Computed values

Task: estimate the r2SCAN result for MnFeIr4Ga8 [C2/m].
Answer: theoretical energy gap 0.00 eV

Q: What does LDA give for Ti2Pt3Pd3 [P6_3/mmc]?
A: The DOS within ~0.4 eV of EF is 0.408 states/eV per atom.